Sr2La2Cr3MoO12 (space group No. 12) by r²SCAN with spin–orbit coupling -> orbital moments (spins along [0.72 0 1], Mo) -0.078 μB, orbital moments (spins along b, Mo) -0.051 μB
Rb3ScPa2Te6 (space group No. 12) by r²SCAN+rVV10 -> sizes of spin moments (with spin-orbit coupling, Sc) 0.27 μB, sizes of spin moments (with spin-orbit coupling, Pa) 1.28 μB